{"compound": "BaCO3", "space_group": "C2/m", "system": "B substituting for C, 25% B", "method": "DFT-PBEsol", "lattice constant a [Å]": 7.431, "lattice constant b [Å]": 5.294, "lattice constant c [Å]": 8.751, "mean distance from the doped site to its 3 nearest neighbours [Å]": 1.366, "change in volume per atom [%]": 1.268}
{"compound": "NbWSi4", "space_group": "C2/m, No. 12", "system": "(100) surface plane, slab thickness = 12.0 Å", "method": "DFT-r2SCAN", "remark": "doubtful: it includes the strain energy of another functional's geometry", "surface energy [J/m²]": 2.18}